Calculated properties

clean Rh(111), surface Rh atom (bonded to 9 Rh, and to N of the adsorbate; 0.1 Å above the adsorbate-free surface's top heavy atom; one of 4 alike) beside reacted Sn(NMe2)4 (split into C6H18N3Sn (on Rh) and C2H6N (on Rh)), coverage 1.01 × 10¹⁴ cm⁻² by r2SCAN+rVV10 (remark: other products may be lower) => lower end of the Rh–Rh bond-length range 2.59 angstrom, Rh-Rh bond length (max) 2.77 angstrom, distance from surface Rh to the bonded N atom of the adsorbate 2.14 angstrom